DFT results

- AlBP$_2$ (P-4m2, no. 115): GLLB-SC hole eff. mass (directional harmonic avg.) 0.381 m_e
- zinc-blende indium phosphide, uniaxially strained by +3% along [001], zero transverse strain: PBE (remark: doubtful: the gap is so narrow that the bands may be inverted) hole eff. mass (directional harmonic avg.) 0.057 m_e [measured: unstrained InP (F-43m): hole mass 0.64 m_e (density-of-states)]
- cesium dichloroiodide (R-3m, no. 166): r2SCAN hole eff. mass (directional harmonic avg.) 1.475 m_e
- Ga2AlPAs2 (I-4m2): rSCAN hole eff. mass (directional harmonic avg.) 0.202 m_e
- cubic antiperovskite IK$_3$O, at 6 GPa: PBEsol hole eff. mass (directional harmonic avg.) 1.060 m_e
- rock-salt strontium telluride: GLLB-SC hole eff. mass (directional harmonic avg.) 0.415 m_e
- zinc-blende boron phosphide: PBEsol hole eff. mass (directional harmonic avg.) 0.279 m_e, polycrystalline shear modulus in the Voigt-Reuss-Hill approximation 163.3 GPa, Young's modulus E in the Hill approximation 370.7 GPa, stiffness matrix element C11 346.3 GPa, stiffness matrix element C12 80.86 GPa [measured: shear modulus 136 GPa, Young's modulus 324 GPa, C11 315 GPa (cubic, single crystal, 298 K), C12 100 GPa (293 K)]
- BaMg2Bi2 (P-3m1): GLLB-SC hole eff. mass (directional harmonic avg.) 0.174 m_e
- MgO$_3$Zn$_2$ (I-4m2, no. 119): RPBE+D3 hole eff. mass (directional harmonic avg.) 0.716 m_e
- zinc-blende cadmium sulphide (F-43m, no. 216), at 2 GPa: PBE hole eff. mass (directional harmonic avg.) 0.295 m_e [measured: CdS (phase not stated) at ambient pressure: hole mass 0.8 m_e (weighted average)]
- BN (F-43m), at 4 GPa: RPBE hole eff. mass (directional harmonic avg.) 0.533 m_e
- AsCsSn (P6$_3$mc, no. 186): PBEsol+D3(BJ) hole eff. mass (directional harmonic avg.) 0.227 m_e, polycrystalline shear modulus in the Voigt-Reuss-Hill approximation 18.16 GPa, Young's modulus E in the Hill approximation 45.57 GPa, stiffness matrix element C11 51.77 GPa, stiffness matrix element C12 21.73 GPa